Calculated properties

| compound | space group | system | theory | computed energy gap between occupied and unoccupied states [eV] | total magnetization of the cell [Bohr magnetons] | maximum local spin moment [Bohr magnetons] |
|---|---|---|---|---|---|---|
| SrV4O10 | P-1 | Ru substituting for V (site 3 of 4), 1 in 8 | r²SCANh | 1.839 | 5 | 0.985 |